Calculated properties

We ran learned potential, on a structure that it relaxed and DFT didn't on Cu2ZnO4(100) (Fd-3m, no. 227) and found that its adsorption energy of H by a learned potential, which relaxed the structure is -2.45 eV, its adsorption energy of OH by a learned potential, which relaxed the structure is 0.96 eV and its adsorption energy of OOH by a learned potential, which relaxed the structure is 4.16 eV.